Calculated properties

palladium(II) selenide (P42/m, #84); DFT-PBEsol; formation energy -0.33 eV per atom
In2Ga6Te3Se5 (P3m1, #156); PBE+rVV10L (remark: doubtful: it includes the strain energy of another functional's geometry); formation energy -0.43 eV per atom